Calculated properties

Calculations on Cd3SnPb2As3Sb3 (space group Cm) with HSE06 yield a calculated electronic band gap of 0.00 eV.
Calculations on Ir2Cu2Al3 (space group I4mm) with MS-B86bl (remark: doubtful: it includes the strain energy of another functional's geometry) yield an E_f of -0.56 eV atom⁻¹.
Calculations on C8H7ClO2Ru (space group P-1, no. 2) with r2SCAN+D3(BJ) yield a calculated Eg^dir of 2.973 eV.
Calculations on B2 nickel monoaluminide (space group Pm-3m, no. 221) with PET-OMat-S (machine-learned potential) yield a Debye temperature from elastic constants of 511.4 K.